First-principles data

Q: What does MS1 give for B2 PdAl (remark: doubtful)?
A: The density of states within about 0.4 eV of the Fermi level is 0.330 states/eV per atom.

Task: estimate the DFT (PBEsol) result for the neutral gallium vacancy (site 4 of 4) in Ti3Ga5 (Pmmm, no. 47) (32-atom cell).
Answer: density of states within about 0.4 eV of the Fermi level 0.588 states/eV per atom

Q: What does optB88-vdW give for Pd5AuIn6 (P2/m)?
A: The density of states within about 0.4 eV of the Fermi level is 0.311 states/eV per atom.

Q: What does DFT (r2SCAN) give for BaPdGe2 (R-3m, no. 166)?
A: The density of states within about 0.4 eV of the Fermi level is 0.317 states/eV per atom.

Task: estimate the r2SCAN+rVV10 result for iron at the silicon position in BaSi2 (P6/mmm, no. 191) (1 in 24).
Answer: density of states within about 0.4 eV of the Fermi level 0.448 states/eV per atom, spin polarisation near the Fermi level -3.61 %, net spin moment of the cell 2.018 μB and largest spin moment on one atom 2.432 μB

Task: estimate the hybrid DFT (HSE06) result for lanthanum at the yttrium position in Y3Sc2Sb3 (P63/mcm, no. 193) (8.33% La).
Answer: density of states within about 0.4 eV of the Fermi level 0.613 states/eV per atom

Q: What does r2SCAN+SOC give for iodine at the tellurium position (site 3 of 3) in ZrMoSeTe3 (P3m1, no. 156) (1 in 12)?
A: The density of states within about 0.4 eV of the Fermi level is 0.378 states/eV per atom.

Task: estimate the DFT (r2SCAN) result for a neutral bismuth-on-germanium antisite defect in Y6Ge2BiTe3 (C2/m, no. 12) (36-atom cell).
Answer: density of states within about 0.4 eV of the Fermi level 0.263 states/eV per atom

Task: estimate the r2SCAN+SOC result for gold at the platinum position in Y2PtSi3 (P6/mmm, no. 191) (1 in 4).
Answer: density of states within about 0.4 eV of the Fermi level 0.306 states/eV per atom

Task: estimate the rev-vdW-DF2 result for hafnium at the zirconium position in Zr2V3Ir (P63/mmc, no. 194) (25% Hf).
Answer: density of states within about 0.4 eV of the Fermi level 1.043 states/eV per atom

Task: estimate the DFT (PBEsol) result for Cd2SnGeAs4 (P-42m, no. 111).
Answer: density of states within about 0.4 eV of the Fermi level 0.199 states/eV per atom and energy of mixing from CdGeAs2 and CdSnAs2 in the P-4m2 structure 1.823 meV/atom

Task: estimate the BEEF-vdW result for SrMgRh2Ge2 (P4mm, no. 99).
Answer: density of states within about 0.4 eV of the Fermi level 0.410 states/eV per atom

Q: What does r2SCAN+rVV10 give for a neutral native ruthenium interstitial in Zr2RuGe2 (P4/mbm, no. 127) (30-atom cell)?
A: The density of states within about 0.4 eV of the Fermi level is 0.413 states/eV per atom.

Task: estimate the r2SCAN+SOC result for neutral hydrogen at an interstitial site in Ti2Hf3C3N2 (R3m, no. 160) (40-atom cell).
Answer: density of states within about 0.4 eV of the Fermi level 0.248 states/eV per atom

Task: estimate the SOGGA11 result for a neutral aluminum-on-carbon antisite defect (site 1 of 3) in HfTi5AlC3 (R3m, no. 160) (40-atom cell).
Answer: density of states within about 0.4 eV of the Fermi level 0.578 states/eV per atom

Q: What does DFT (r2SCAN) give for germanium at the gallium position (5-fold site) in SrPtCuGa2 (Cmme, no. 67) (1 in 12)?
A: The density of states within about 0.4 eV of the Fermi level is 0.443 states/eV per atom.

Q: What does r2SCAN-L give for Nb3Al5 (P4/mmm)?
A: The density of states within about 0.4 eV of the Fermi level is 0.432 states/eV per atom.

Task: estimate the hybrid DFT (HSE06) result for HfTi3C2N2 (P4mm, no. 99).
Answer: density of states within about 0.4 eV of the Fermi level 0.212 states/eV per atom

Q: What does hybrid DFT (HSE06) give for a neutral B interstitial in Nb2Mo3 (R-3m) (35-atom cell)?
A: The density of states within about 0.4 eV of the Fermi level is 0.442 states/eV per atom.

Q: What does optB88-vdW give for ordered In2.5Ga0.5S4 (I-4, no. 82)?
A: The density of states within about 0.4 eV of the Fermi level is 0.245 states/eV per atom.

Q: What does DFT (PBEsol) give for EuPd5 (Cmmm, no. 65)?
A: The density of states within about 0.4 eV of the Fermi level is 2.129 states/eV per atom, the spin polarisation near the Fermi level is 63.48 % and the largest spin moment on one atom is 6.405 μB.

Q: What does DFT (r2SCAN) give for NbPdSi (Pnma, no. 62)?
A: The density of states within about 0.4 eV of the Fermi level is 0.528 states/eV per atom.

Q: What does DFT (LDA) give for a neutral Ni vacancy in Rh2NiAl3 (P4/mmm) (24-atom cell)?
A: The density of states within about 0.4 eV of the Fermi level is 0.339 states/eV per atom.

Task: estimate the DFT (LDA) result for a neutral Te-on-Se antisite in a sheet of W2SeTe3 (36-atom cell).
Answer: density of states within about 0.4 eV of the Fermi level 0.237 states/eV per atom

Q: What does HSE03 give for a neutral titanium-on-silicon antisite defect (next to 4 Si, 2 Ta and 2 Ti) in ZrTiTa2Si8 (Amm2, no. 38) (36-atom cell)?
A: The density of states within about 0.4 eV of the Fermi level is 0.354 states/eV per atom.

Task: estimate the hybrid DFT (HSE06) result for Mo5Cr4 (I4/mmm, no. 139).
Answer: density of states within about 0.4 eV of the Fermi level 0.474 states/eV per atom

Task: estimate the optB88-vdW result for Hf2Ta2Se7Te (Pm).
Answer: density of states within about 0.4 eV of the Fermi level 0.376 states/eV per atom

Task: estimate the SCAN result for tantalum at the zirconium position in ZrFeCoIn (F-43m, no. 216) (25% Ta).
Answer: density of states within about 0.4 eV of the Fermi level 0.705 states/eV per atom

Q: What does optB88-vdW give for gallium at the aluminum position (site 1 of 3) in Sr4CaAl9 (R-3m, no. 166) (3.7% Ga)?
A: The density of states within about 0.4 eV of the Fermi level is 0.449 states/eV per atom.

Task: estimate the SOGGA11 result for Hf4MoC5 (R-3m, no. 166) (remark: doubtful: the cell's symmetry or starting geometry may have kept it from a lower structure).
Answer: density of states within about 0.4 eV of the Fermi level 0.205 states/eV per atom

Task: estimate the DFT (PBEsol) result for Ag5CuAl4 (Pm, no. 6).
Answer: density of states within about 0.4 eV of the Fermi level 0.263 states/eV per atom

Task: estimate the DFT (PBEsol) result for a neutral cobalt-on-nickel antisite defect in CoPt9Ni2 (P4/mmm, no. 123) (48-atom cell).
Answer: density of states within about 0.4 eV of the Fermi level 1.370 states/eV per atom, spin polarisation near the Fermi level -31.80 %, net spin moment of the cell 20.81 μB and largest spin moment on one atom 2.026 μB